Cu6Zn5Al (space group Cmmm), (010) surface plane, 12.6 Å thick by r2SCAN+rVV10 => D(E) averaged from about 0.2 eV below to about 0.2 eV above EF 0.283 states/eV per atom
YHfN2 (space group R-3m), (11-20) surface plane, 8.2 Å thick by HSE06 => D(E) averaged from about 0.2 eV below to about 0.2 eV above EF 0.374 states/eV per atom
LaAuGaAl2, thin film exposing the (100) face, t_film ≈ 9 Å, surface ∥ parent {100}_tet, Zn replacing the outermost Al by HSE12s => D(E) averaged from about 0.2 eV below to about 0.2 eV above EF 0.473 states/eV per atom
Nb8Au (space group I4/mmm), (101) surface, 9.5 Å film by PBEsol => D(E) averaged from about 0.2 eV below to about 0.2 eV above EF 1.124 states/eV per atom
Pt3Au2Cu4 (space group C2/m), (100) surface plane, 8.0 Å thick by LDA => D(E) averaged from about 0.2 eV below to about 0.2 eV above EF 0.608 states/eV per atom
Ag5Al (space group P-62m), (10-10) surface plane, 17.1 Å thick by PBEsol => D(E) averaged from about 0.2 eV below to about 0.2 eV above EF 0.316 states/eV per atom
FeCuAl (space group P4/nmm), (100) surface plane, 5.8 Å thick by PBEsol => D(E) averaged from about 0.2 eV below to about 0.2 eV above EF 0.643 states/eV per atom, DOS spin polarization near EF -42.33 %, highest spin magnetic moment among all atomic sites 2.717 μ_B
Pd4Ag (space group Immm), (010) surface plane, 7.8 Å thick by r2SCAN => D(E) averaged from about 0.2 eV below to about 0.2 eV above EF 1.580 states/eV per atom
Au5In2Sb2 (space group P-3m1), (10-10) surface plane, 14.2 Å thick by PBEsol => D(E) averaged from about 0.2 eV below to about 0.2 eV above EF 0.389 states/eV per atom
InAuZrTe3, thin film exposing the (010) face, approximately 8 Å thick, indexed in the ordered unit cell, with Hg on the outermost In sites by r2SCAN => D(E) averaged from about 0.2 eV below to about 0.2 eV above EF 0.481 states/eV per atom
SrIn2Bi (space group Pmmn), (100) surface plane, 9.7 Å thick by HSE06 => D(E) averaged from about 0.2 eV below to about 0.2 eV above EF 0.263 states/eV per atom
CaMgAu2 (space group R-3m), (11-20) surface, 4.7 Å film by PBEsol => D(E) averaged from about 0.2 eV below to about 0.2 eV above EF 0.401 states/eV per atom
Hf4InGaN2 (space group P-6m2) by optB88-vdW => D(E) averaged from about 0.2 eV below to about 0.2 eV above EF 0.302 states/eV per atom
LaY2In3 (space group P4/mmm), (110) surface plane, 5.3 Å thick by r2SCAN => D(E) averaged from about 0.2 eV below to about 0.2 eV above EF 0.986 states/eV per atom
InSnSb (space group P3m1), (11-20) surface plane, 10.7 Å thick by rMS-RPBEl => D(E) averaged from about 0.2 eV below to about 0.2 eV above EF 0.448 states/eV per atom
CaYZn4 (space group Immm), (100) surface plane, 6.6 Å thick by HSE06 => D(E) averaged from about 0.2 eV below to about 0.2 eV above EF 0.563 states/eV per atom
Sc3Se2S (space group Immm), (100) surface, 9.4 Å film by r2SCAN => D(E) averaged from about 0.2 eV below to about 0.2 eV above EF 0.658 states/eV per atom
Ti3Cu2 (space group I4/mmm), (110) surface plane, 4.3 Å thick by r2SCAN => D(E) averaged from about 0.2 eV below to about 0.2 eV above EF 0.854 states/eV per atom
TaMo6 (space group R-3m), (10-11) surface plane, 7.6 Å thick by BEEF-vdW => D(E) averaged from about 0.2 eV below to about 0.2 eV above EF 0.948 states/eV per atom
Y6SbTe3S2 (space group C2/m), (010) surface, 6.2 Å film by HSE06 => D(E) averaged from about 0.2 eV below to about 0.2 eV above EF 0.492 states/eV per atom
NbRhNi2 (space group Pmmn), (001) surface plane, 13.8 Å thick by r2SCAN => D(E) averaged from about 0.2 eV below to about 0.2 eV above EF 0.642 states/eV per atom
Mn2Pt5Zn (space group Pbam), (100) surface plane, 13.6 Å thick by SOGGA => D(E) averaged from about 0.2 eV below to about 0.2 eV above EF 0.660 states/eV per atom, DOS spin polarization near EF 21.90 %, highest spin magnetic moment among all atomic sites 4.049 μ_B
Y6AlTe2 (space group P-62m), (10-10) surface plane, 21.3 Å thick by LDA => D(E) averaged from about 0.2 eV below to about 0.2 eV above EF 1.358 states/eV per atom
MgIrAgIn (space group F-43m) by r2SCAN+SOC => D(E) averaged from about 0.2 eV below to about 0.2 eV above EF 0.382 states/eV per atom, average Fermi velocity 7.874 10⁵ m/s